Simulation summary

the gas-phase reaction [Mg(NHMe)2]2 → 2 Mg(NHMe)2 by PBE0-D3(BJ) (remark: not checked against measurements) => heat of dissociation at 298 K 259.2 kJ/mol, molar reaction entropy Δ_rS_m at 298 K and 1 bar 194 J/(mol K)
dissociative ionization of gaseous AlCl(SH) to AlCl⁺ + SH + 2e⁻ by electron impact by PBE0-D3(BJ)//ωB97X-D3(BJ) (remark: not checked against measurements) => 0 K thermochemical limit for the reaction 11.28 eV
Si(111), with one H on each top Si atom, etch step (*Si)GeHCl2 + HF(g) + H2O(g) → *SiH + GeHCl2F(g) + H2O(g) (HF breaking the last Ge-Si back bond, with H2O as the proton's relay), 1.15 nm² cell by transition-state theory on HSE06-D3(BJ)//r²SCAN+rVV10 with a CCSD(T) cluster correction (remark: r2SCAN+rVV10 missed its lab check on barriers) => log10 of the elementary-step rate constant in s⁻¹ from the adsorbed state at T = 25 °C -29.7, log10 of the elementary-step rate constant in s⁻¹ from the adsorbed state at T = 250 °C -12.3, log10 of the elementary-step rate constant in s⁻¹ from the adsorbed state at T = 600 °C -3.1
[Ti(C7H5O2)(OH)3(H2O)2] (solvent: water), octahedral, singlet, ligand bound by 1 carboxyl O; ligand, in any protonation state: benzoate by ωB97M-V/SMD//B3LYP-D4 with 12 explicit outer waters => intrinsic atomic orbital charge summed over the explicit outer waters 0.15 e
non-crystalline SiO2 of normal mass density from a bond-switching simulation, one N2 molecule, at one cell's limiting aperture, a ring window of 7 Si and 7 O atoms, centered 2.38 Å from the closest atom of the undeformed glass, nearest contact N–O 2.53 Å by rev-vdW-DF2 on r²SCAN+rVV10 geometries (remark: the same calculation in r2SCAN+rVV10 missed its lab check on average over such films; the glass is a bond-switching model) => percolation barrier for permeation through the glass, measured from the free gas 0.85 eV, E_a for diffusion (highest transition state on the easiest route through the glass vs. the most stable site) 1.02 eV
vacuum-separated ZrO2 (001) slab containing 8 cation planes and constructed from the tetragonal structure (space group P42/nmc), 2 oxygen per 26 Å² of each face exchanged for 2 fluorine apiece, indices for lattice parameters 3.6, 3.6 and 5.2 Å by HSE06 on r²SCAN+rVV10 geometries (remark: not checked against measurements; the film left that phase as it relaxed, and what it became depends on the search) => slab excess energy over the bulk crystal and isolated HF and H2O at 0 K, divided by the combined area of both faces -1.211 J/m², ΔE vs. bulk m-phase (P21/c) and free HF and H2O at 0 K -148.9 meV per cation, formation energy of the F-substituted slab from the clean slab and HF with loss of H2O, per O replaced by 2 F (negative if favourable) -2.005 eV, abs(E_vac(top face) − E_vac(bottom face)) 0.01 eV
non-crystalline In–Ga–Zn oxide with [In]:[Ga]:[Zn] = 5:1:6, O atom (bonded to 4 In; 3.22 Å from the defect) at interstitial H (charge -1; as H on metal; nearest metals Zn at 1.7 Å, Zn at 1.7 Å, Zn at 1.8 Å, In at 2.9 Å and Zn at 3.3 Å) by DFT-r2SCAN (remark: not checked against measurements; a learned potential made the glass; usually not the lowest form at this charge; includes a lasting rearrangement of the glass; without the cell's charged background, about 0.2 eV higher per unit of positive charge; with the core hole its sign may differ) => initial-state chemical shift of the O 1s binding energy from its mean in the defect-free film -0.05 eV, initial-state O 1s core-level binding energy shift relative to the same atom in the defect-free structure -0.04 eV
dissociative electron attachment to gas-phase NiF yielding F⁻ and Ni by ωB97M-V//ωB97X-D3(BJ) (remark: not checked against measurements) => 0 K thermochemical limit for the reaction 1.15 eV